a-HfO₂ (6.7 OH/nm²), reaction HfI4 → HfI4* (between the inhibitors) at a full inhibitor layer of (dimethylamino)trimethylsilane (bound by SiMe3(NMe2) + H* → SiC3H9* + C2H7N; 2.5 per nm²), less one molecule per cell,, supercell area of 1.19 nm²
functional: rev-vdW-DF2//r2SCAN+rVV10
remark: not checked against measurements; one patch of a glass that a learned potential made
reaction energy from the separated reactants to the adsorbed products: -1.62 eV

bare Pt(111) slab, reaction MoCl5 → MoCl4* + Cl* at a full inhibitor layer of acetic acid (bound by AcOH → C2H3O2* + ½ H2; 7.2 per nm²), supercell area of 1.67 nm²
functional: optB88-vdW//r2SCAN+rVV10
remark: not checked against measurements; a surface atom is drawn up, over an unknown barrier; includes a rearrangement of the surface; the inhibitors move aside, over an unknown barrier
reaction energy from the separated reactants to the adsorbed products: -0.22 eV

otherwise clean Si(001)-2×1, with its top layer of Ge, reaction SiHCl* → SiH* + Cl* (decomposition of an adsorbed fragment; the group's Cl moves to a surface Ge atom that is three or more bonds from its site) bridging neighbouring atoms of two dimers in one row (Ge and Ge), 2.36 nm² cell
functional: r2SCAN+rVV10
remark: not checked against measurements; a state with two lone dangling bonds may have a lower, spin-polarized form; the initial surface has a lower form
reaction energy ΔE: 0.14 eV

dissociation of cyclo[CH₂CH₂CH₂CH₂CH₂CH₂CH₂CH₂]* into cyclo[CH₂CH₂CH₂CH₂CH₂CH₂CH₂CH]* and H* on the Si-terminated PtSi(011) surface (axes b < a < c)
functional: r2SCAN+rVV10//rev-vdW-DF2
remark: not checked against measurements
ΔE_rxn (species adsorbed separately): -1.29 eV

surface reaction IrH(PF₃)₄* → Ir(PF₃)₄* + H* on the Si-terminated IrSi(011) surface (axes b < a < c)
functional: rev-vdW-DF2
remark: this method puts whole depositions too far uphill
ΔE_rxn (species adsorbed separately): -0.49 eV

Si(100)-(2×1):H with one H on each dimer atom, etch step F2(g) → F (on a further Si and a further Si) + F (on a further Si), with the surface's Si-Si parted (the first reaction of F2 near the Si-Ge back bond of (*Ge)2(*SiH)SiH; Ge in place of two of the site's Si neighbours), cell area 1.18 nm²
functional: RPBE//r2SCAN+rVV10
remark: not checked against measurements
E(product) − E(separated reactants): -4.68 eV

reaction Al(dmap)(CH3)* → Al(dmap)* + CH3* on Al/Ni-terminated NiAl(110), dmap: 1-dimethylamino-2-propoxide
functional: optB88-vdW//rev-vdW-DF2
remark: this method puts whole depositions too far uphill
ΔE_rxn (species adsorbed separately): 0.97 eV

Al(CH₃)₂Cl(ads) → Al(CH₃)₂(ads) + Cl(ads) on CoAl(110) with mixed Al/Co termination
functional: r2SCAN+rVV10//rev-vdW-DF2
remark: this method puts whole depositions too far uphill; the slab's lower magnetic state isn't used
ΔE_rxn (species adsorbed separately): -0.26 eV

HfAl₂O₅ (amorphous), reaction Al-O + NH3 → Al-NH2 + H-O of one molecule with one Al-O bond, at one 1.83 Å bond picked for a low transition state and for a low product, with the attacked Al bonded to 4 O, and the leaving O to 2 Al and 1 Hf at angles of 109° and 132° to the bond
functional: r2SCAN+rVV10
remark: this method missed its lab check on reaction energies; a learned potential made the glass; other bonds change too; the search is unsure in glasses with a metal
ΔE_rxn (vs. free molecule + empty glass, negative = favourable): -0.12 eV

bare W(110) slab, reaction ethanedithiol → C2H5S2* + H* (ethanedithiol = 1,2-ethanedithiol), supercell area of 1.13 nm²
functional: r2SCAN+rVV10
remark: not checked against measurements
reaction energy from the separated reactants to the adsorbed products: -4.94 eV

amorphous SiO2 with 4.1 OH per nm², reaction WF6 → WF5* + F* at a full inhibitor layer of (dimethylamino)trimethylsilane (bound by SiMe3(NMe2) + H* → SiC3H9* + C2H7N; 2.8 per nm²), 1.45 nm² cell
functional: rev-vdW-DF2//r2SCAN+rVV10
remark: not checked against measurements; one patch of a glass that a learned potential made; the slab has a lower form
reaction energy from the separated reactants to the adsorbed products: 0.81 eV

NbBr₄(ads) → NbBr₃(ads) + Br(ads) on Si-terminated NbSi₂(10-12)
functional: r2SCAN+rVV10//rev-vdW-DF2
remark: this method puts whole depositions too far uphill; the surface itself rearranges
ΔE_rxn (species adsorbed separately): -0.83 eV